crystal; case; method; remark; result
otherwise H-covered Si(110); band of the Si-H stretch of SiH bonded to three Si (2 modes per cell) at the reacting site after the step SiH2Cl2(g) → SiH2Cl* + Cl* (at two bonded surface atoms (bare Ge and bare Ge)), 1.3 nm² cell; rev-vdW-DF2; the product may have lower forms; mean length of the stretching bonds 1.502 Å
low-cristobalite SiO2(101) (single-silanol coverage: 4.9 nm⁻²); "band of the antisymmetric Mo-Cl stretch of Cl bonded to Mo (the higher in wavenumber of 2 such; one mode per cell) at the reacting site before the step O-MoCl4* + NH3 → O-MoCl3(NH2)* + HCl (earlier: MoCl5 binds at O-H and loses Cl as HCl), 1.6 nm² cell"; r2SCAN+rVV10; -; "mean length of the stretching bonds 2.246 Å; Cartesian force constant between the bond's two atoms (along the bond) 14.7 eV/Å²"
β-Si3N4(0001) with 6.0 NH2 and 6.0 NH per nm²; "band of the N-H stretch of hydrogen-bonded NH2 bonded to two Si (the higher in wavenumber of 2 such; one mode per cell) at the reacting site before the step N-MoF5* + NH3 → N-MoF4(NH2)* + HF (earlier: MoF6 binds at N-H and loses F as HF; one surface proton had also moved), 1.5 nm² cell"; rev-vdW-DF2; -; mean length of the stretching bonds 1.056 Å
hydroxyl-covered (0001) face of alpha-Al2O3 with 15.3 bridged OH groups/nm²; band of the antisymmetric C-H stretch of CH3 bonded to O (5 modes per cell) at the reacting site after the step O-H* + Hf(OMe)4 → O-Hf(OMe)3* + MeOH, 1.4 nm² cell; rev-vdW-DF2; the product may have lower forms; mean length of the stretching bonds 1.107 Å